Calculated properties

## NbPS [Immm], (001) surface, 17.8 Å film
DFT-LDA results
remark: doubtful: it includes the strain energy of another functional's geometry
surface formation energy: 1.53 J/m2

## MgZnO2 [Pmc21], (010) surface, 16.8 Å film
DFT (PBEsol) results
surface formation energy: 1.31 J/m2

## SiO2(010) slab [Pna2_1], film thickness 7.1 Å
PET-OMAD-S (machine-learned potential) results
surface formation energy: 1.99 J/m2
measured: SiO2 (phase not stated): mean surface energy 0.307 J/m² (silica)

## Nb3V(100) slab [Pmma], film thickness 8.0 Å
DFT (PBE) results
remark: doubtful: it includes the strain energy of another functional's geometry
surface formation energy: 2.31 J/m2

## GeSiCSn(11-20) slab [P3m1], film thickness 3.7 Å
PET-OMat-S (machine-learned potential) results
surface formation energy: 0.72 J/m2

## Li2GeO3(100) slab [Cmc2_1], film thickness 4.8 Å
LAK results
remark: doubtful: it includes the strain energy of another functional's geometry
surface formation energy: 0.74 J/m2

## ZrO2(100) slab [Pca2_1], film thickness 8.0 Å
r²SCAN+rVV10 results
remark: doubtful: the cells may differ in a second way, such as a distortion that only some of them made, so their differences needn't come from the stated change
surface formation energy: 1.66 J/m2
measured: ZrO2 (phase not stated): mean surface energy 0.6 J/m²

## TiVO4(100) slab [Pmn2_1], film thickness 7.4 Å
MACE-MPA-0 (machine-learned potential) results
surface formation energy: 0.43 J/m2

## CdHgZnS3(010) slab [Cm], film thickness 4.1 Å
PET-OMat-S (machine-learned potential) results
surface formation energy: 0.22 J/m2

## BAlSb2 [R3m], (11-20) surface, 8.1 Å film
DFT-LDA results
surface formation energy: 0.64 J/m2

## TaW2Mo [C2/c], (001) surface, 4.5 Å film
EAM (force field) results
surface formation energy: 2.32 J/m2

## Li2CaSiO4(100) slab [I-42m], film thickness 7.5 Å
r2SCAN meta-GGA results
surface formation energy: 1.22 J/m2

## La4N3H3 [P2/m], (100) surface, 6.0 Å film
PET-OMAD-S (machine-learned potential) results
surface formation energy: 0.55 J/m2

## monoclinic Ag2CO3(001) slab, film thickness 4.9 Å
SevenNet-l3i5+D3(BJ) (machine-learned potential) results
surface formation energy: 0.54 J/m2

## NiCuSe2S2(110) slab [P2/m], film thickness 5.8 Å
DFT (PBEsol) results
surface formation energy: 0.26 J/m2

## Pt(001) slab [Fm-3m], film thickness 6.0 Å
DFT-LDA results
remark: doubtful: it includes the strain energy of another functional's geometry
surface formation energy: 2.47 J/m2
measured: Pt (Fm-3m): mean surface energy 2.28 J/m² (polycrystal)